* FeAsTe (space group P21/c): r²SCAN calculated energy band gap 0.9 eV
* Rh2SiSe5 (space group C2/m): r²SCAN+rVV10 ρ 6.19 g cm⁻³, energy above the convex hull of competing phases -28 meV/atom, cohesive energy (E_coh) 4.31 eV atom⁻¹
* CaMnNbN3 (space group Cc): HSE06 calculated energy band gap 2.4 eV
* Th2COTe (space group Cccm): r²SCAN+rVV10 ρ 9.27 g cm⁻³, energy above the convex hull of competing phases 10 meV/atom, cohesive energy (E_coh) 7.19 eV atom⁻¹
* CuTiSbS4 (space group P2_1/m): r²SCAN+rVV10 E_form -0.8 eV atom⁻¹
* FeNiSi4 (space group P4/mmm): r²SCAN E_form -0.3 eV atom⁻¹
* NbGe3 (space group Cmcm): r²SCAN volume 17 Å^3/atom
* KScO2 (space group R-3m): r²SCAN ρ 3.53 g cm⁻³, cohesive energy (E_coh) 5.66 eV atom⁻¹; vs experimental value: density = 3.46 g/cm³ (α-NaFeO2 type, powder)